First-principles data

the gas-phase dissociative electron attachment e⁻ + Mo(NH2)4 → Mo(NH2)3 + NH2⁻ | CCSD(T)//ωB97X-D3(BJ) (remark: not checked against measurements) | thermochemical threshold energy at 0 K 2.28 eV